PET-MAD-S 1.6 (machine-learned potential) gives BaPbPCl (R3m) a lowest optical phonon at the zone centre (negative if imaginary) of 60.14 cm⁻¹. PET-OMAD-S (machine-learned potential) gives In4NSb3 (I-42m) an energy of formation of 0.04 eV/atom.